r²SCAN+rVV10 predicts that Y/Ta co-doped tetragonal ZrO2 (P42/nmc) with 6.25% Y and 6.25% Ta on the cation sites (stress-free, Zr28Y2Ta2O64 SQS supercell, one configuration) has an effective coordination number of Y of 7.7, a mean bond length of Y of 2.308 Å, an effective coordination number of Zr of 6.7, a mean bond length of Zr of 2.153 Å, an effective coordination number of Ta of 4.9 and a mean bond length of Ta of 1.959 Å.
r²SCAN+rVV10 gives monoclinic (P21/c) Hf0.5Zr0.5O2 with Y on 12.5% of the cation sites and W on 6.25% of the cation sites (stress-free, one quasi-random Hf13Zr13Y4W2O64 cell) an effective coordination number of Y of 6.8, a mean bond length of Y of 2.255 Å, an effective coordination number of Hf of 6.7, a mean bond length of Hf of 2.129 Å, an effective coordination number of Zr of 6.6 and a mean bond length of Zr of 2.139 Å.
r²SCAN+rVV10 gives t-phase (P42/nmc) ZrO2 with Y and Gd dopants on 6.25% and 6.25% of the cation sites and compensating vacancies on 3.12% of the O sublattice (stress-free, Zr28Y2Gd2O62 SQS supercell, one configuration) an effective coordination number of Y of 7.6, a mean bond length of Y of 2.312 Å, an effective coordination number of Zr of 6.7, a mean bond length of Zr of 2.154 Å, an effective coordination number of Gd of 7.9 and a mean bond length of Gd of 2.376 Å.
r²SCAN+rVV10 gives perovskite CaTiO3 with 4 Y for Ca and 4 Al for Ti in 8 formula units (one quasi-random cell, stress-free, space group P1) (remark: not checked against measurements) an effective coordination number of Y of 7.7, a largest displacement of Y from its ideal site of 0.35 Å, a mean bond length of Ti of 1.943 Å, a shortest bond of Ti of 1.886 Å, an effective coordination number of Ti of 6 and a largest displacement of Ti from its ideal site of 0.06 Å.
r²SCAN+rVV10 predicts that HfO2:Y,F (P21/c monoclinic) with 3.12% cation-site Y and 1.56% anion-site F (stress-free, Hf31YO63F SQS supercell, one configuration) has an effective coordination number of Y of 6.9, a mean bond length of Y of 2.237 Å, an effective coordination number of Hf of 6.7, a mean bond length of Hf of 2.127 Å, an effective coordination number of O of 3.4 and a mean bond length of O of 2.129 Å.
r²SCAN+rVV10 predicts that Y-doped antipolar orthorhombic Pbca Hf0.5Zr0.5O2 with 6.25% Y on the cation sites and 1.56% charge-compensating O vacancies on the O sites (epitaxial constraint: polar phase (111), biaxial strain 0%, orientation of lowest energy for this phase, 1 SQS, Hf15Zr15Y2O63) has an effective coordination number of Y of 6.4, a mean bond length of Y of 2.257 Å, an effective coordination number of Hf of 6.8, a mean bond length of Hf of 2.134 Å, an effective coordination number of Zr of 6.7 and a mean bond length of Zr of 2.147 Å.
r²SCAN+rVV10 gives (Y, Nb) co-doped monoclinic HfO2 (P21/c) with 3.12% Y and 3.12% Nb on the cation sites (stress-free, Hf30YNbO64 SQS supercell, one configuration) an effective coordination number of Y of 6.8, a mean bond length of Y of 2.246 Å, an effective coordination number of Hf of 6.7, a mean bond length of Hf of 2.126 Å, an effective coordination number of Nb of 6.5 and a mean bond length of Nb of 2.043 Å.
r²SCAN+rVV10 gives antipolar orthorhombic (Pbca) Hf0.5Zr0.5O2 co-doped with 12.5 cat.% Y and 12.5 cat.% Ta (stress-free, Hf12Zr12Y4Ta4O64 SQS supercell, one configuration) an effective coordination number of Y of 6.8, a mean bond length of Y of 2.257 Å, an effective coordination number of Hf of 6.8, a mean bond length of Hf of 2.138 Å, an effective coordination number of Zr of 6.8 and a mean bond length of Zr of 2.148 Å.
r²SCAN+rVV10 predicts that a tetragonal (P42/nmc) ZrO2 supercell with 6.25 Y atoms per 100 cation sites and 1.56 compensating vacancies per 100 O sites, with the dopants filling consecutive cation planes stacked along [001] of the polar phase (no external stress, supercell composition Zr30Y2O63) has an effective coordination number of Y of 7.7, a mean bond length of Y of 2.318 Å, an effective coordination number of Zr of 6.8, a mean bond length of Zr of 2.159 Å, an effective coordination number of O of 3.4 and a mean bond length of O of 2.166 Å.
r²SCAN+rVV10 gives antipolar Pbca HfO2 co-doped with 12.5% Y on the cation sublattice and 6.25% F on the anion sublattice (stress-free, Hf28Y4O60F4 SQS supercell, one configuration) an effective coordination number of Y of 6.9, a mean bond length of Y of 2.264 Å, an effective coordination number of Hf of 6.8, a mean bond length of Hf of 2.133 Å, an effective coordination number of O of 3.4 and a mean bond length of O of 2.139 Å.
r²SCAN+rVV10 gives polar orthorhombic (Pca21) ZrO2 with Y on 6.25% of the cation sites and Nb on 6.25% of the cation sites (epitaxial constraint: polar phase (001), biaxial strain -2%, orientation of lowest energy for this phase, 1 SQS, Zr28Y2Nb2O64) an effective coordination number of Y of 6.8, a mean bond length of Y of 2.260 Å, an effective coordination number of Zr of 6.7, a mean bond length of Zr of 2.144 Å, an effective coordination number of Nb of 6.4 and a mean bond length of Nb of 2.041 Å.
r²SCAN+rVV10 gives Y/P co-doped tetragonal HfO2 (P42/nmc) with 9.38% Y and 9.38% P on the cation sites (stress-free, Hf26Y3P3O64 SQS supercell, one configuration) (remark: the tetragonal cell is distorted, and is tetragonal only on average) an effective coordination number of Y of 7.1, a mean bond length of Y of 2.293 Å, an effective coordination number of Hf of 6.1, a mean bond length of Hf of 2.111 Å, an effective coordination number of P of 4.0 and a mean bond length of P of 1.564 Å.
r²SCAN+rVV10 gives ZrO2:Y,F (P21/c monoclinic) with 6.25% cation-site Y and 3.12% anion-site F (stress-free, Zr30Y2O62F2 SQS supercell, one configuration) an effective coordination number of Y of 6.9, a mean bond length of Y of 2.245 Å, an effective coordination number of Zr of 6.7, a mean bond length of Zr of 2.143 Å, an effective coordination number of O of 3.4 and a mean bond length of O of 2.147 Å.
r²SCAN+rVV10 gives TiO2 in the rutile structure with Ti partially replaced by Y and V (1 and 1, respectively, in 8 formula units) (most stable ordering identified (Cm), optimized at zero stress) (remark: not checked against measurements; functionals give different forms of the rutile cell) an effective coordination number of Y of 6, a largest displacement of Y from its ideal site of 0.06 Å, a mean bond length of V of 1.764 Å, a shortest bond of V of 1.677 Å, an effective coordination number of V of 3.9 and a largest displacement of V from its ideal site of 0.38 Å.
r²SCAN+rVV10 predicts that TiO2 (anatase, 8 f.u.) with Ti partially replaced by 1 Y and 1 Ta (space group P1, fully optimized lattice, most stable atomic arrangement found) (remark: not checked against measurements) has an effective coordination number of Y of 5.8, a largest displacement of Y from its ideal site of 0.07 Å, a mean bond length of Ta of 1.972 Å, a shortest bond of Ta of 1.921 Å, an effective coordination number of Ta of 5.9 and a largest displacement of Ta from its ideal site of 0.14 Å.
r²SCAN+rVV10 predicts that polar orthorhombic (Pca21) ZrO2 with Y on 6.25% of the cation sites, Sc on 6.25% of the cation sites and compensating vacancies on 3.12% of the O sites (stress-free, one quasi-random Zr28Y2Sc2O62 cell) (remark: a more distorted form of the stress-free polar phase is lower) has an effective coordination number of Y of 6.6, a mean bond length of Y of 2.280 Å, an effective coordination number of Zr of 6.5, a mean bond length of Zr of 2.140 Å, an effective coordination number of Sc of 6.1 and a mean bond length of Sc of 2.124 Å.
r²SCAN+rVV10 predicts that antipolar o-Hf0.5Zr0.5O2 (Pbca) containing 3.12% Y and 3.12% Sc on a cation basis plus compensating V_O on 1.56% of the O sublattice (stress-free, Hf15Zr15YScO63 SQS supercell, one configuration) has an effective coordination number of Y of 6.8, a mean bond length of Y of 2.262 Å, an effective coordination number of Hf of 6.8, a mean bond length of Hf of 2.133 Å, an effective coordination number of Zr of 6.7 and a mean bond length of Zr of 2.146 Å.